TaWS$_4$ (#164), arsenic dopant on a sulfur site (As$_\text{S}$) (site 4 of 4), doped with 12.5% arsenic | rev-vdW-DF2 | density of states within about 0.4 eV of the Fermi energy 0.339 states/eV per atom
Hf$_2$CO (#166) | optB86b-vdW | density of states within about 0.4 eV of the Fermi energy 0.272 states/eV per atom
Ag5HgSn2 (Pm) | LDA | density of states within about 0.4 eV of the Fermi energy 0.269 states/eV per atom
titanium arsenide (TiAs) (#194), lead dopant on an arsenic site (Pb$_\text{As}$) (site 2 of 2), on 1 of 16 sublattice sites | r2SCAN+rVV10 | density of states within about 0.4 eV of the Fermi energy 0.533 states/eV per atom
Ta2N (P-3m1), Se substituting for N, 1 in 9 | PBEsol | density of states within about 0.4 eV of the Fermi energy 0.445 states/eV per atom
Ge (Ia-3) | LDA | density of states within about 0.4 eV of the Fermi energy 0.191 states/eV per atom
Ni8GeSi3 (Pm), neutral Ni vacancy (site 2 of 8), 24-atom cell | PBE | density of states within about 0.4 eV of the Fermi energy 0.425 states/eV per atom
fluorite-type lutetium dihydride (#225), nitrogen dopant on a hydrogen site (N$_\text{H}$), on 1 of 16 sublattice sites | PBEsol (remark: doubtful) | density of states within about 0.4 eV of the Fermi energy 0.180 states/eV per atom
VNbC$_2$ (#187) | PBEsol | density of states within about 0.4 eV of the Fermi energy 0.791 states/eV per atom | spin polarization around the Fermi energy 1.42 % | highest spin moment of any atom 0.237 Bohr magnetons
WMoCuAl5 (P4/mmm) | PBE | density of states within about 0.4 eV of the Fermi energy 0.157 states/eV per atom
orthorhombic chromium monoboride | PBEsol | density of states within about 0.4 eV of the Fermi energy 0.676 states/eV per atom
ordered CdS$_{0.5}$Se$_{0.5}$ (#123) | WC (remark: doubtful) | density of states within about 0.4 eV of the Fermi energy 0.136 states/eV per atom
TaNb3N4 (C2) | PBEsol | density of states within about 0.4 eV of the Fermi energy 0.109 states/eV per atom
InNbSe2Te2 (#10), I_Te, 25% I substitution | LDA | density of states within about 0.4 eV of the Fermi energy 0.462 states/eV per atom
Re2Mo2S5Se3 (Pm) | PBE+D3(BJ) | density of states within about 0.4 eV of the Fermi energy 0.416 states/eV per atom | mixing enthalpy with respect to Pm Mo$_4$S$_5$Se$_3$ and Pm Re$_4$S$_5$Se$_3$ 30.35 meV atom⁻¹
PtNi$_2$CuAl$_6$ (#156), silicon dopant on an aluminum site (Si$_\text{Al}$) (next to 6 Ni), on 1 of 18 sublattice sites | r2SCAN+rVV10 | density of states within about 0.4 eV of the Fermi energy 0.196 states/eV per atom
Co2PtNiSi4 (Pm), Al substituting for Si (site 1 of 4), 12.5% Al | MS2 | density of states within about 0.4 eV of the Fermi energy 0.250 states/eV per atom
ScTaReZn (F-43m) | PBEsol | density of states within about 0.4 eV of the Fermi energy 0.600 states/eV per atom
FeMoPSb (#6) | PBE | density of states within about 0.4 eV of the Fermi energy 0.803 states/eV per atom | spin polarization around the Fermi energy -19.57 % | highest spin moment of any atom 1.063 Bohr magnetons
zinc-blende Sn$_{0.5}$Ge$_{0.5}$, phosphorus dopant on a germanium site (P$_\text{Ge}$), doped with 25% phosphorus | PBEsol (remark: doubtful) | density of states within about 0.4 eV of the Fermi energy 0.291 states/eV per atom
Ta$_2$NbN$_3$ (#187), phosphorus dopant on a nitrogen site (P$_\text{N}$) (next to 3 Nb and 3 Ta), on 1 of 12 sublattice sites | PBE | density of states within about 0.4 eV of the Fermi energy 0.097 states/eV per atom
Ag3Cu3Sn2 (Pmm2), neutral Sn vacancy (site 1 of 2), under -0.75% of biaxial strain in the (100) plane (on the ordered crystal's own axes), 32-atom cell | r2SCAN | density of states within about 0.4 eV of the Fermi energy 0.268 states/eV per atom
CsOs2O6 (I41/amd), neutral Cs vacancy, 36-atom cell | r2SCAN | density of states within about 0.4 eV of the Fermi energy 0.591 states/eV per atom
WSi3C4 (P3m1), Al substituting for Si (site 3 of 6), 5.56% Al | GFN1-xTB (tight binding) | density of states within about 0.4 eV of the Fermi energy 0.284 states/eV per atom
NaIn$_2$ (#191) | WC | density of states within about 0.4 eV of the Fermi energy 0.399 states/eV per atom
Si$_4$C (#119), antimony dopant on a silicon site (Sb$_\text{Si}$) (site 5 of 5), doped with 2.5% antimony | rSCAN | density of states within about 0.4 eV of the Fermi energy 0.082 states/eV per atom
A15 Mo$_3$Pt | PBEsol | density of states within about 0.4 eV of the Fermi energy 0.981 states/eV per atom
Ta2TiC3 (C2/m) | optB88-vdW | density of states within about 0.4 eV of the Fermi energy 0.302 states/eV per atom
Li$_2$AuGa (#216), germanium dopant on a gallium site (Ge$_\text{Ga}$), on 1 of 8 sublattice sites | vdW-DF-cx | density of states within about 0.4 eV of the Fermi energy 0.298 states/eV per atom
B2 BeCo, arsenic dopant on a beryllium site (As$_\text{Be}$), on 1 of 16 sublattice sites | PBEsol | density of states within about 0.4 eV of the Fermi energy 0.901 states/eV per atom | spin polarization around the Fermi energy -24.68 % | highest spin moment of any atom 0.298 Bohr magnetons
Hf$_3$CN$_2$ (#10), oxygen dopant on a nitrogen site (O$_\text{N}$) (site 1 of 3), doped with 12.5% oxygen | r2SCAN | density of states within about 0.4 eV of the Fermi energy 0.257 states/eV per atom
B2 ZnAu (#221), neutral gold-site vacancy (V$_\text{Au}$), 32-atom host supercell | PBEsol | density of states within about 0.4 eV of the Fermi energy 0.245 states/eV per atom